DFT results

| crystal | system | theory | remark | solute segregation energy to the energetically preferred site from a substitutional site in bulk CuAl₂ (negative if bound) [eV] |
|---|---|---|---|---|
| Cu-site Ag at the symmetric tilt grain boundary with (101) boundary plane and [010] tilt axis in θ-CuAl₂ | one solute atom per 0.92 nm² | DFT (r2SCAN) | not checked against measurements; a lower structure of the clean boundary exists | -0.23 |